First-principles data

Y2Ti3O9 (space group Pnma, No. 62) was studied in r²SCAN, where its bulk elastic modulus equals 184 GPa.
NaV2O5 (space group C2/m, No. 12) was studied in r²SCAN, where its net magnetic moment μ equals 0.00 μB/atom.